Simulation summary

Within r²SCAN+rVV10, a free-standing HfO$_2$ slab (parent phase: monoclinic P21/c, orientation: (010), cation layers: 6) (1 H$_2$O adsorbed on each surface per 26 Å² cell) (remark: not checked against measurements) is found to have a surface stress σ$_s$ parallel to the 5.09 Å side of the cell (+ tensile, − compressive) of 0.22 N/m, a tension-positive surface stress at right angles to the cell's 5.09 Å side of 1.54 N/m and a magnitude of the shear component of the surface stress along the 5.09 Å axis of 1.50 N/m.
gaseous NbF2Cl2 (name: dichlorodifluoroniobium) was studied in binary-encounter-Bethe (BEB) theory on Hartree-Fock orbitals with an ωB97M-V threshold (remark: not checked against measurements; Hartree-Fock's electronic state may differ from DFT's), where its Maxwellian electron-impact ionization rate coefficient at T$_e$ = 2 eV equals 1.8e-16 m³/s, its Maxwellian electron-impact ionization rate coefficient at T$_e$ = 3 eV equals 1.5e-15 m³/s, its Maxwellian electron-impact ionization rate coefficient at T$_e$ = 5 eV equals 1.1e-14 m³/s and its Maxwellian electron-impact ionization rate coefficient at T$_e$ = 10 eV equals 6.6e-14 m³/s.
Within r2SCAN, F interstitial at the interstitial-type Frank partial dislocation in silicon [Fd-3m] (Burgers vector 1/3⟨111⟩, line along ⟨110⟩, fault plane (111), core structure: 5/7 ring, with every atom fourfold, one defect per 15.4 Å of line) is found to have a d$_{NN}$(F) at the dislocation core, q = +1 of 1.81 Å, a Löwdin atomic charge of F at the dislocation core (defect charge state +1) of -0.42 e, a core-centre distance of the minimum-energy site, charge +1 of 2.8 Å and a Voronoi excess volume, before segregation, of its most favourable core site at charge +1 of 3.8 %.
the aqueous cleavage of the Si-O bond of SiF3-OSi(NH2)3 (a cluster model of silicon oxynitride) by HF (3 further explicit waters, etchant at 1 mol/L, associative path) was studied in ωB97M-V/SMD//B3LYP-D4 (remark: this method missed its lab check), where its reactant-complex free energy at 25 °C, referenced to the free reactants equals 10.2 kJ/mol, its free energy of intermediate 1 (adduct) at 25 °C with respect to the separated reactants equals -10.3 kJ/mol, its free energy at 25 °C of the second activated complex (2 hydrogen transfers) relative to the sum of the individual reactant free energies equals -1.5 kJ/mol, its Gibbs free energy change from the separated reactants to the second intermediate, an adduct, at 25 °C equals -23.9 kJ/mol, its TS3 free energy relative to the reactants at infinite separation (Si-F bond-forming step with H transfer, T = 25 °C) equals 8.1 kJ/mol and its Gibbs energy ΔG at 25 °C of the third intermediate (an adduct) referenced to infinitely separated reactants equals -23.7 kJ/mol.